DFT results

tetragonal YCuAs2 in I4/mmm was studied in r²SCAN, where its electronic DOS at the Fermi energy equals 0.19 per eV per atom. Within r²SCAN, hexagonal Ta4InAlC2 in P-6m2 is found to have an electronic DOS at the Fermi energy of 0.38 per eV per atom. Within r²SCAN, hexagonal Ba3Ga5 in P63/mmc is found to have an electronic DOS at the Fermi energy of 0.37 per eV per atom. Within r²SCAN, hexagonal SnNb3Se6 in P6322 is found to have an electronic DOS at the Fermi energy of 0.35 per eV per atom. Within r²SCAN, tetragonal Sr2MgPd3Ga4 in P-4m2 is found to have an electronic DOS at the Fermi energy of 0.57 per eV per atom. Within r²SCAN, orthorhombic Ti3Nb2MoB4 in Amm2 is found to have an electronic DOS at the Fermi energy of 0.55 per eV per atom. Within r²SCAN, tetragonal Sr2Au3Al4Sb in P-4m2 is found to have an electronic DOS at the Fermi energy of 0.40 per eV per atom. Within r²SCAN, monoclinic Sc2Ta4In3C3 in C2/c is found to have an electronic DOS at the Fermi energy of 0.39 per eV per atom. cubic ScFe4Ru in F-43m was studied in r²SCAN, where its electronic DOS at the Fermi energy equals 0.22 per eV per atom. monoclinic Sc2ZrAu6 in C2/m was studied in r²SCAN, where its electronic DOS at the Fermi energy equals 0.34 per eV per atom. YRhBi in Pnma was studied in r²SCAN, where its electronic DOS at the Fermi energy equals 0.49 per eV per atom. Within r²SCAN, monoclinic Sc2Mg3Pt4 in C2/m is found to have an electronic DOS at the Fermi energy of 0.30 per eV per atom.